With PBEsol, we obtain for In2Ga2AlAs5 (C2) a ΔE relative to the Imm2 ordered structure (40% unlike pairs) of -0.903 meV/atom. Calculations on monoclinic InGa₃AlAs₅ (C2, no. 5) (C2 chemical order, 40% hetero-pairs) with LDA (remark: doubtful: it includes the strain energy of another functional's geometry) yield a ΔE relative to the Imm2 ordered structure (40% unlike pairs) of -2.349 meV/atom.